{"formula": "ordered In₀.₅Ga₀.₅Sb", "sg": "Cm, #8", "case": "Cm order with 54% unlike pairs", "xc": "PET-MAD-S 1.6+D3(BJ) (machine-learned potential)", "isotropic shear modulus μ (Hill approximation) [GPa]": 24.29, "Young's modulus E in the Hill approximation [GPa]": 61.98, "ω_max(Γ) of the simulation cell [cm-1]": 207.6, "ΔE relative to the P3m1 configuration [meV atom⁻¹]": -3.015}
{"formula": "TiMoCo4", "sg": "F-43m", "xc": "PET-OMat-S (machine-learned potential)", "isotropic shear modulus μ (Hill approximation) [GPa]": 107.1, "Young's modulus E in the Hill approximation [GPa]": 271.9, "elastic stiffness constant C11 [GPa]": 313.9, "elastic stiffness constant C12 [GPa]": 137.2, "elastic stiffness constant C44 [GPa]": 121.9, "isotropic Poisson ratio (VRH)": 0.269}
{"formula": "Fe3O5", "sg": "Amm2", "xc": "MACE-MPA-0 (machine-learned potential)", "remark": "doubtful", "isotropic shear modulus μ (Hill approximation) [GPa]": 58.11, "Young's modulus E in the Hill approximation [GPa]": 154.3, "isotropic Poisson ratio (VRH)": 0.328, "longitudinal acoustic velocity (polycrystalline average) [km s⁻¹]": 7.290, "isotropic aggregate V_S [km s⁻¹]": 3.691, "Θ_D (elastic) [K]": 537.4}
{"formula": "ordered W₀.₅Mo₀.₅N", "sg": "P3m1, #156", "xc": "PET-OMat-S (machine-learned potential)", "isotropic shear modulus μ (Hill approximation) [GPa]": 205.7, "Young's modulus E in the Hill approximation [GPa]": 520.0, "elastic stiffness constant C11 [GPa]": 618.3, "elastic stiffness constant C12 [GPa]": 250.6, "elastic stiffness constant C13 [GPa]": 209.1, "elastic stiffness constant C33 [GPa]": 734.8}
{"formula": "ordered W₀.₅Mo₀.₅SeTe", "sg": "P6̄m2, #187", "xc": "PET-OMat-S+D3(BJ) (machine-learned potential)", "isotropic shear modulus μ (Hill approximation) [GPa]": 34.87, "Young's modulus E in the Hill approximation [GPa]": 86.34, "elastic stiffness constant C11 [GPa]": 156.6, "elastic stiffness constant C12 [GPa]": 44.88, "elastic stiffness constant C13 [GPa]": 18.01, "elastic stiffness constant C33 [GPa]": 68.74}
{"formula": "ordered Mg₀.₅Zn₀.₅Si₂O₅", "sg": "Amm2, #38", "xc": "SevenNet-0 (machine-learned potential)", "isotropic shear modulus μ (Hill approximation) [GPa]": 76.47, "Young's modulus E in the Hill approximation [GPa]": 196.0, "isotropic Poisson ratio (VRH)": 0.282, "longitudinal acoustic velocity (polycrystalline average) [km s⁻¹]": 8.096, "isotropic aggregate V_S [km s⁻¹]": 4.464, "Θ_D (elastic) [K]": 692.3}
{"formula": "RuSe₂", "sg": "Pnnm, #58", "xc": "GGA-PBEsol", "isotropic shear modulus μ (Hill approximation) [GPa]": 88.28, "Young's modulus E in the Hill approximation [GPa]": 221.3}
{"formula": "GaH₂F", "sg": "P4/mmm, #123", "xc": "PET-MAD-S 1.6 (machine-learned potential)", "isotropic shear modulus μ (Hill approximation) [GPa]": 48.82, "Young's modulus E in the Hill approximation [GPa]": 120.0, "elastic stiffness constant C11 [GPa]": 157.5, "elastic stiffness constant C12 [GPa]": 21.79, "elastic stiffness constant C13 [GPa]": 6.57, "elastic stiffness constant C33 [GPa]": 301.7}
{"formula": "ordered CuIn₀.₅Al₀.₅O₂", "sg": "P3̄m1, #164", "xc": "SevenNet-l3i5+D3(BJ) (machine-learned potential)", "isotropic shear modulus μ (Hill approximation) [GPa]": 48.61, "Young's modulus E in the Hill approximation [GPa]": 131.7, "elastic stiffness constant C11 [GPa]": 195.8, "elastic stiffness constant C12 [GPa]": 91.92, "elastic stiffness constant C13 [GPa]": 103.6, "elastic stiffness constant C33 [GPa]": 471.7}
{"formula": "Ga3As2Sb", "sg": "I-4m2", "xc": "PET-OMAD-S (machine-learned potential)", "isotropic shear modulus μ (Hill approximation) [GPa]": 33.88, "Young's modulus E in the Hill approximation [GPa]": 84.88, "elastic stiffness constant C11 [GPa]": 108.5, "elastic stiffness constant C12 [GPa]": 22.04, "elastic stiffness constant C13 [GPa]": 42.02, "elastic stiffness constant C33 [GPa]": 85.41}
{"formula": "Sc3InN4", "sg": "Pm-3m", "xc": "GGA-PBEsol", "isotropic shear modulus μ (Hill approximation) [GPa]": 143.7, "Young's modulus E in the Hill approximation [GPa]": 349.7, "elastic stiffness constant C11 [GPa]": 379.1, "elastic stiffness constant C12 [GPa]": 119.0, "elastic stiffness constant C44 [GPa]": 153.6}
{"formula": "Cu", "xc": "PET-OMat-S (machine-learned potential)", "isotropic shear modulus μ (Hill approximation) [GPa]": 48.93, "Young's modulus E in the Hill approximation [GPa]": 132.0, "elastic stiffness constant C11 [GPa]": 177.9, "elastic stiffness constant C12 [GPa]": 128.9, "elastic stiffness constant C44 [GPa]": 77.46, "ω_max(Γ) of the simulation cell [cm-1]": 243.6, "observed": "shear modulus = 48 GPa (fcc), Young's modulus = 125 GPa (fcc, 298 K), C11 = 170 GPa (fcc, single crystal, 298 K), C12 = 121 GPa (fcc, single crystal, 298 K), C44 = 75 GPa (cubic, single crystal, 298 K)"}